Simulation summary

With DFT-HSE06, we obtain for a tin-on-hafnium substitution in monoclinic HfO₂ (spin magnetic moments of 0 and 1 μB in charge states 0 and -1, respectively) (remark: one charge is never the lowest (negative U); such values missed their lab check) a reorganization energy in charge state 0, from the optimized geometry of charge state -1 of 1.36 eV, a Huang–Rhys factor in charge state 0, starting from the geometry of charge state -1 of 24, an effective phonon energy ħΩ in charge state 0, along the 0/-1 configuration coordinate of 51 meV and an effective phonon energy ħΩ in charge state -1, along the 0/-1 configuration coordinate of 42 meV.